| Compound | Space group | System | Method | Remark | E<sub>form</sub> [eV/atom] |
|---|---|---|---|---|---|
| Ni5GaP | P4/mmm | - | MACE-MPA-0 (machine-learned potential) | - | -0.4 |
| Mn<sub>7</sub>Ge | Fm-3m | - | DFT-PBEsol | doubtful | 0.0 |
| SrCaRuH<sub>6</sub> | F-43m | - | DFT-HSE06 | - | -0.7 |
| Co<sub>4</sub>Pd<sub>3</sub>Ni<sub>3</sub> | P3m1 | - | DFT-HSE06 | - | -0.1 |
| HfZrTi<sub>2</sub>Pd<sub>4</sub>Cu<sub>4</sub>In<sub>4</sub> | I-42m | - | DFT-PBEsol | - | -0.4 |
| CdBiI | P2<sub>1</sub>/m | - | r²SCAN+D3(BJ) | - | -0.4 |
| MgAlInSiO<sub>6</sub> | R3 | - | DFT-PBEsol | - | -2.6 |
| Cu<sub>2</sub>Bi | P6<sub>3</sub>/mmc | - | DFT-r2SCAN | - | 0.4 |
| LiRuBi<sub>2</sub>O<sub>6</sub> | R3 | - | AM05 | not the ground state; doubtful: it includes the strain energy of another functional's geometry | -1.3 |
| AgAuBr<sub>4</sub> | C2/m | - | r²SCAN+D3(BJ) | - | -0.4 |
| Ba<sub>2</sub>MnNbO<sub>6</sub> | Fm-3m | spin-polarized, FM | DFT-PBEsol | - | -2.8 |
| Ta<sub>4</sub>Rh<sub>4</sub>As<sub>3</sub>P | Pm | - | WC | doubtful: it includes the strain energy of another functional's geometry | -0.5 |
| Cd4Mn6TeS3Se6 | Pm | spins ferromagnetic | DFT-PBEsol | - | -0.4 |
| CsMg<sub>4</sub>SbAs<sub>2</sub> | P4/mmm | - | mBEEF | - | -0.7 |
| YScSn<sub>6</sub> | P4/mmm | - | PET-MAD-S 1.6 (machine-learned potential) | - | -0.3 |
| LiCa2AgCl6 | R3 | - | AM05 | doubtful: it includes the strain energy of another functional's geometry | -1.8 |
| Ta<sub>5</sub>Cd<sub>2</sub>C<sub>3</sub> | R-3m | - | DFT-r2SCAN | - | -0.5 |
| Sn2Si2CGe3 | Cmm2 | - | DFT-PBEsol | - | 0.3 |
| SnSb | Pmna | - | DFT-PBEsol | - | 0.0 |
| delafossite AgScO<sub>2</sub> | - | - | SevenNet-l3i5 (machine-learned potential) | - | -2.3 |
| C<sub>7</sub>Cl<sub>5</sub>N | Pc | - | DFT (LDA) | doubtful: it includes the strain energy of another functional's geometry | 0.1 |
| Na<sub>5</sub>CuO<sub>2</sub>Te | P4/mmm | - | DFT-HSE06 | - | -1.1 |
| IrCuMgGa | I-4m2 | - | RPA@r²SCAN | - | -0.3 |
| TiAu<sub>3</sub> | Pm-3m | - | MACE-MPA-0 (machine-learned potential) | - | -0.1 |